First-principles data

Compound & Functional & Si-I distance (broken bond, in the product) [Å] & Si-I Mayer bond order (broken bond, in the product) & Si-Si distance (new bond in the product) [Å] & Si-Si Mayer bond order (new bond in the product) & Si-I distance (new bond in the product) [Å] & Si-I Mayer bond order (new bond in the product) \\
\hline
bimolecular gas-phase insertion step SiF2 + SiH2I2 → SiH2ISiF2I & ωB97X-D3(BJ) & 3.88 & 0.04 & 2.32 & 0.91 & 2.40 & 1.21 \\